Simulation summary

gas-phase dissociative ionization e⁻ + Co(acac)(CO) → Co(acac) + CO⁺ + 2 e⁻, acac: acetylacetonato by PBE0-D3(BJ)//ωB97X-D3(BJ) (remark: not checked against measurements) -> thermochemical onset at 0 K 15.93 eV
gas-phase dissociative electron attachment e⁻ + GaF3(NCMe) → GaF2(NCMe) + F⁻, NCMe: acetonitrile by CCSD(T)//ωB97X-D3(BJ) (remark: not checked against measurements) -> thermochemical onset at 0 K 2.42 eV
gas-phase ion-pair formation e⁻ + ZrH(vinyl)3 → ZrH(vinyl)2⁺ + C2H3⁻ + e⁻ by B2GP-PLYP-D3(BJ)//ωB97X-D3(BJ) (remark: not checked against measurements) -> thermochemical onset at 0 K 9.07 eV
the gas-phase ion-pair formation e⁻ + MgCl(NiPr2) → Mg(NiPr2)⁺ (rearranged) + Cl⁻ + e⁻ by ωB97M-V//ωB97X-D3(BJ) (remark: not checked against measurements) -> thermochemical onset at 0 K 7.79 eV
SiF<sub>3</sub>⁻ formation by dissociative electron attachment to gas-phase SiF<sub>3</sub>(hmds), with neutral hmds as co-fragment, hmds: bis(trimethylsilyl)amido by PBE0-D3(BJ)//ωB97X-D3(BJ) (remark: not checked against measurements) -> thermochemical onset at 0 K 2.88 eV
gas-phase dissociative ionization e⁻ + Ni(Me-amd)2 → Ni(Me-amd)⁺ + Me-amd + 2 e⁻, Me-amd: N,N'-dimethylacetamidinato by PBE0-D3(BJ)//ωB97X-D3(BJ) (remark: not checked against measurements) -> thermochemical onset at 0 K 9.79 eV
gas-phase electron-impact dissociative ionization Cr(C<sub>6</sub>H<sub>6</sub>) + e⁻ → C<sub>6</sub>H<sub>6</sub>⁺ + Cr + 2e⁻ by PBE0-D3(BJ)//ωB97X-D3(BJ) (remark: not checked against measurements) -> thermochemical onset at 0 K 9.26 eV
the gas-phase dissociative electron attachment e⁻ + Ti(SiH3)(NMe2)3 → Ti(SiH3)(NMe2)2⁻ + NMe2 by PBE0-D3(BJ)//ωB97X-D3(BJ) (remark: not checked against measurements) -> thermochemical onset at 0 K 2.62 eV
the gas-phase dissociative electron attachment e⁻ + Se(NH2)(NEt2) → Se(NH2) + NEt2⁻ by PBE0-D3(BJ)//ωB97X-D3(BJ) (remark: not checked against measurements) -> thermochemical onset at 0 K 1.25 eV
the gas-phase dissociative ionization e⁻ + CoCp(chd) → Co(chd)⁺ + Cp + 2 e⁻, chd: 1,3-cyclohexadiene by PBE0-D3(BJ)//ωB97X-D3(BJ) (remark: not checked against measurements) -> thermochemical onset at 0 K 9.81 eV
gas-phase dissociative electron attachment e⁻ + Hf(NHMe)(NMe2)3 → Hf(NMe2)3⁻ + NHMe by PBE0-D3(BJ)//ωB97X-D3(BJ) (remark: not checked against measurements) -> thermochemical onset at 0 K 4.05 eV
the gas-phase dissociative electron attachment e⁻ + GaMe2(SiMe3) → GaMe(SiMe3) + CH3⁻ by CCSD(T)//ωB97X-D3(BJ) (remark: not checked against measurements) -> thermochemical onset at 0 K 3.09 eV
gas-phase dissociative ionization e⁻ + Te(NH2)(NHtBu) → Te(NH2) + NHtBu⁺ (rearranged) + 2 e⁻ by ωB97M-V//ωB97X-D3(BJ) (remark: not checked against measurements) -> thermochemical onset at 0 K 7.03 eV
gas-phase dissociative electron attachment e⁻ + AsH(NEtMe)2 → As(NEtMe)2⁻ + H by PBE0-D3(BJ)//ωB97X-D3(BJ) (remark: not checked against measurements) -> thermochemical onset at 0 K 1.98 eV
gas-phase dissociative electron attachment e⁻ + VCpF → VCp⁻ + F by r²SCAN-D4//ωB97X-D3(BJ) (remark: not checked against measurements; a ground state's spin is unsure) -> thermochemical onset at 0 K 6.11 eV
the gas-phase dissociative electron attachment e⁻ + La(iPr-fmd)3 → La(iPr-fmd)2 + iPr-fmd⁻, iPr-fmd: N,N'-diisopropylformamidinato by r²SCAN-D4//ωB97X-D3(BJ) (remark: not checked against measurements) -> thermochemical onset at 0 K 2.79 eV